Computed values

Calculations on the reaction RuCp2 → C10H9Ru* + H* (by C-H scission, on the surface's metal atoms; RuCp2 = bis(cyclopentadienyl)ruthenium) on (2×1)-O/W(110) with 1/2 ML of O at 3-fold sites (1.13 nm² cell) with optB88-vdW//r²SCAN+rVV10 (remark: r2SCAN+rVV10 missed its lab check on barriers) yield an activation energy from the adsorbed state of 0.75 eV and an apparent activation energy relative to the separated reactants of -0.01 eV.
Calculations on the reaction [C7H7N]H* + Hf(NMe2)4 → [C7H7N]Hf(NMe2)3* + HNMe2 (Hf(NMe2)4 = tetrakis(dimethylamido)hafnium) at a full inhibitor layer of p-toluidine (bound by toluidine + OH* → C7H8N* + H2O; 4.2 per nm²) on amorphous HfO2 film surface with an areal OH density of 6.7/nm² (1.19 nm² cell, gas at 10 Pa) with transition-state theory on ωB97M-V//r²SCAN+rVV10 (remark: not checked against measurements; from a constrained structure, not a true saddle; one patch of a glass that a learned potential made; with estimated vibrations) yield a log k (base 10, k in s⁻¹) for the surface reaction from the adsorbed state at 250 °C of -35.1.
Calculations on the reaction C5H13O3Si* + H2O → C5H14O3Si + OH* at a full inhibitor layer of trimethoxy(propyl)silane (bound by Si(nPr)(OMe)3 + H* → SiC5H13O2* + CH4O; 1.8 per nm²) on TiN(111) capped by 1 ML O in the next-layer N positions, with one in three O bearing H (1.62 nm² cell) with rev-vdW-DF2//r²SCAN+rVV10 (remark: r2SCAN+rVV10 missed its lab check on layers' densities and losses; a higher saddle may lie on the way) yield an activation energy from the adsorbed state of 2.46 eV and an apparent activation energy relative to the separated reactants of 1.82 eV.
With HSE06-D3(BJ)//r²SCAN+rVV10, we obtain for the reaction Cl* + Hf(NEtMe)4 → NEtMe* + HfCl(NEtMe)3 (Hf(NEtMe)4 = tetrakis(ethylmethylamido)hafnium) on α-cristobalite SiO2(101) with 4.9 Cl per nm² (1.63 nm² cell) (remark: not checked against measurements; the gaseous product is hardly bound there) a reaction energy from the separated reactants to the adsorbed products of -0.46 eV.